Simulation summary

crystal	system	functional	remark	out-of-plane E-field in the film (negative if depolarizing) [MV/cm]
a shorted capacitor of polar (Pca21) Hf0.5Zr0.5O2 (001) between Ti-ended TiN(111) electrodes	8 cation planes thick, ordered alloy, rock-salt TiN strained to fit the film, abrupt single-domain model, polarization counted from cubic fluorite, with Nb in place of the metal of the electrode's first plane at its top interface, polarized toward the top interface	r2SCAN+rVV10	not checked against measurements	4.6